First-principles data

HSE06 run on rocksalt MnN, Ag incorporated on the Mn sublattice (Ag_Mn), site fraction 1/16 (remark: not the ground state) finished: substitution energy = 3.48 eV